Computed values

r²SCAN+rVV10 gives the band of the antisymmetric Si-O stretch of O bonded to two Si (one mode per cell) at the reacting site after the step O-H* + SiMe3(OEt) → O-SiMe2(OEt)* + CH4 on amorphous SiO2 with 4.1 OH per nm² (1.5 nm² cell) (remark: such values missed their lab check in r2SCAN+rVV10; one small patch, and a learned potential made the glass; the product may have lower forms) a ν̃_harm of 1120 cm^-1 and a harmonic frequency ω of the deuterated analog (D for H) of 1124 cm^-1.